Calculations on the beryllium–scandium complex (BeAl–ScAl) in AlN (charge 0, spin 1/2, about C1 symmetry, nucleus: N with 3 Al at 1.88 to 1.89 Å, with the most spin) with HSE06 yield a ¹⁴N HFC principal value Aii (lowest in magnitude) of -12.8 MHz, a principal component of A(¹⁴N) with the second-largest magnitude of -12.8 MHz, a largest-magnitude principal component of the nitrogen-14 hyperfine interaction of 93.9 MHz and a core spin-polarisation contribution to the ¹⁴N Fermi contact term of -35.3 MHz.